Calculated properties

* P4/nmm HfSiS(001) on R-3m NaInS2(10-14): r2SCAN+rVV10 minimum interfacial distance 3.21 Å, interfacial dipole shift 0.0362 eV
* body-centered tetragonal In(101)/tetragonal AlInP2(100) [zincblende (110)] stack: r2SCAN+rVV10 minimum interfacial distance 2.56 Å, interfacial dipole shift -0.851 eV